DFT results

the gas-phase dissociative electron attachment e⁻ + Al(CF3)Cl2 → AlCl2 + CF3⁻ | r2SCAN-D4//ωB97X-D3(BJ) (remark: not checked against measurements) | thermochemical onset at 0 K 1.47 eV
dissociative attachment process e + ReO2H → H + ReO2⁻ in the gas phase | CCSD(T)//ωB97X-D3(BJ) (remark: not checked against measurements; a ground state's spin is unsure) | thermochemical onset at 0 K 0.79 eV
the gas-phase dissociative electron attachment e⁻ + GeMe2(SiH3) → GeMe2⁻ + SiH3 | PBE0-D3(BJ)//ωB97X-D3(BJ) (remark: not checked against measurements) | thermochemical onset at 0 K 1.43 eV
gas-phase dissociative ionization e⁻ + IrCp(SMe2) → IrCp + Me2S⁺ + 2 e⁻ | ωB97M-V//ωB97X-D3(BJ) (remark: not checked against measurements; a ground state's spin is unsure) | thermochemical onset at 0 K 10.57 eV
gas-phase dissociative electron attachment e⁻ + GeCl3(dmp) → GeCl3 + dmp⁻, dmp: 3-dimethylaminopropyl | ωB97M-V//ωB97X-D3(BJ) (remark: not checked against measurements) | thermochemical onset at 0 K 3.38 eV
the gas-phase dissociative ionization e⁻ + Zn(O2CH)2 → Zn(O2CH)⁺ + O2CH + 2 e⁻ | CCSD(T)//ωB97X-D3(BJ) (remark: not checked against measurements) | thermochemical onset at 0 K 13.03 eV
gas-phase ion-pair formation e⁻ + Si(OH)2(OEt) → Si(OH)(OEt)⁺ + OH⁻ + e⁻ | ωB97M-V//ωB97X-D3(BJ) (remark: not checked against measurements) | thermochemical onset at 0 K 10.20 eV
ionizing electron collision that splits a free NbF molecule to give F + Nb⁺ + 2e | CCSD(T)//ωB97X-D3(BJ) (remark: not checked against measurements; an atom's spin-orbit lowering may be too small) | thermochemical onset at 0 K 12.66 eV
Br⁻ + VO2⁺ ion-pair channel of gas-phase VO2Br under electron impact | ωB97M-V//ωB97X-D3(BJ) (remark: not checked against measurements) | thermochemical onset at 0 K 8.92 eV
the gas-phase ion-pair formation e⁻ + Hacac → acac⁺ (rearranged) + H⁻ + e⁻, parent molecule: acetylacetone (enol), acac: the neutral radical of the acetylacetonato ligand | ωB97M-V//ωB97X-D3(BJ) (remark: not checked against measurements) | thermochemical onset at 0 K 11.56 eV
the gas-phase dissociative ionization e⁻ + MoO2(acac)2 → MoO(acac)2 + O⁺ + 2 e⁻, acac: acetylacetonato | r2SCAN-D4//ωB97X-D3(BJ) (remark: not checked against measurements) | thermochemical onset at 0 K 19.66 eV
gas-phase dissociative electron attachment e⁻ + ScCl3(SMe2) → ScCl3⁻ + Me2S | B2GP-PLYP-D3(BJ)//ωB97X-D3(BJ) (remark: not checked against measurements) | thermochemical onset at 0 K -0.32 eV
gas-phase DEA channel GeCl(OH)3 + e⁻ → GeCl(OH)2⁻ + OH | PBE0-D3(BJ)//ωB97X-D3(BJ) (remark: not checked against measurements) | thermochemical onset at 0 K 1.22 eV
the gas-phase dissociative electron attachment e⁻ + Mn(MeCp)(CO)2 → Mn(CO)2⁻ + MeCp | B2GP-PLYP-D3(BJ)//ωB97X-D3(BJ) (remark: not checked against measurements; a ground state's spin is unsure; spin-contaminated) | thermochemical onset at 0 K 3.53 eV
gas-phase dissociative electron attachment e⁻ + AsMe → As⁻ + CH3 | PBE0-D3(BJ)//ωB97X-D3(BJ) (remark: not checked against measurements) | thermochemical onset at 0 K 1.63 eV
the gas-phase ion-pair formation e⁻ + VI2 → VI⁺ + I⁻ + e⁻ | PBE0-D3(BJ)//ωB97X-D3(BJ) (remark: not checked against measurements) | thermochemical onset at 0 K 7.58 eV
fragmentation of a free SbH molecule into atomic antimony and the H⁻ anion upon electron capture | CCSD(T)//ωB97X-D3(BJ) (remark: not checked against measurements) | thermochemical onset at 0 K 1.69 eV
electron-induced cleavage of a free Ni(C2H4)(CO)2 molecule into neutral Ni(CO)2, the C2H4⁺ fragment ion and 2 outgoing electrons | PBE0-D3(BJ)//ωB97X-D3(BJ) (remark: not checked against measurements) | thermochemical onset at 0 K 11.67 eV
gas-phase dissociative electron attachment e⁻ + In(OMe)2 → In(OMe) + OCH3⁻ | PBE0-D3(BJ)//ωB97X-D3(BJ) (remark: not checked against measurements) | thermochemical onset at 0 K -0.32 eV
dissociative attachment process e + SnF2Br → Br + SnF2⁻ in the gas phase | B2GP-PLYP-D3(BJ)//ωB97X-D3(BJ) (remark: not checked against measurements) | thermochemical onset at 0 K -0.03 eV
H⁻ + Ga(AsH3)⁺ ion-pair channel of gas-phase GaH(AsH3) under electron impact | B2GP-PLYP-D3(BJ)//ωB97X-D3(BJ) (remark: not checked against measurements) | thermochemical onset at 0 K 7.57 eV
dissociation of an isolated TiHF3 molecule into TiF3 and H⁻ upon capture of a free electron | PBE0-D3(BJ)//ωB97X-D3(BJ) (remark: not checked against measurements) | thermochemical onset at 0 K 1.68 eV
dissociative attachment process e + HCHO → O + CH2⁻ in the gas phase | r2SCAN-D4//ωB97X-D3(BJ) (remark: not checked against measurements) | thermochemical onset at 0 K 6.86 eV
gas-phase dissociative ionization e⁻ + GeCl(NMe2) → Ge(NMe2)⁺ + Cl + 2 e⁻ | CCSD(T)//ωB97X-D3(BJ) (remark: not checked against measurements) | thermochemical onset at 0 K 10.60 eV
Br⁻ + SiH⁺ ion-pair channel of gas-phase SiHBr under electron impact | ωB97M-V//ωB97X-D3(BJ) (remark: not checked against measurements) | thermochemical onset at 0 K 8.25 eV
dissociative attachment process e + TeHI → I + TeH⁻ in the gas phase | r2SCAN-D4//ωB97X-D3(BJ) (remark: not checked against measurements) | thermochemical onset at 0 K -0.41 eV
gas-phase dissociative ionization e⁻ + AsH2(tBu) → AsH(tBu) + H⁺ + 2 e⁻ | r2SCAN-D4//ωB97X-D3(BJ) (remark: not checked against measurements) | thermochemical onset at 0 K 16.64 eV
gas-phase ion-pair formation e⁻ + Sn(iPr)(NMe2)3 → Sn(iPr)(NMe2)2⁺ + NMe2⁻ + e⁻ | PBE0-D3(BJ)//ωB97X-D3(BJ) (remark: not checked against measurements) | thermochemical onset at 0 K 7.89 eV
gas-phase ion-pair formation e⁻ + Rh(allyl)2 → Rh(allyl)⁺ + allyl⁻ + e⁻ | B2GP-PLYP-D3(BJ)//ωB97X-D3(BJ) (remark: not checked against measurements) | thermochemical onset at 0 K 9.21 eV
gas-phase DEA channel Rh(CO)3(NO) + e⁻ → Rh(CO)2(NO)⁻ + CO | B2GP-PLYP-D3(BJ)//ωB97X-D3(BJ) (remark: not checked against measurements; the double hybrid and the other functionals disagree; spin-contaminated) | thermochemical onset at 0 K 0.03 eV
gas-phase electron-impact dissociative ionization CH2(SiH3)2 + e⁻ → SiH3CH2SiH2⁺ (rearranged) + H + 2e⁻, parent molecule: 1,3-disilapropane | ωB97M-V//ωB97X-D3(BJ) (remark: not checked against measurements) | thermochemical onset at 0 K 10.44 eV
gas-phase dissociative electron attachment e⁻ + ZrCpF2 → ZrCpF + F⁻ | PBE0-D3(BJ)//ωB97X-D3(BJ) (remark: not checked against measurements) | thermochemical onset at 0 K 3.30 eV